Calculated properties

Crystal  Space group  Functional  Remark  Result
ScTi2ZnN  P4/mmm  DFT (r2SCAN)  -  Néel transition temperature 49 K; Curie-Weiss temperature θCW -3.5 K
Co4PtAl5  P4/mmm  DFT (r2SCAN)  The state that began with all its spins parallel has moments of quite other sizes, and lies 15 meV per spin above this order in r2SCAN, which is far less than in the model. So its spins don't follow the model, and none of these values can be relied on  Néel transition temperature 211 K; T_ord (mean field) 309 K; total magnon bandwidth W_mag 439 meV; fastest spin-wave speed 79 km/s; slowest magnon speed 47 km/s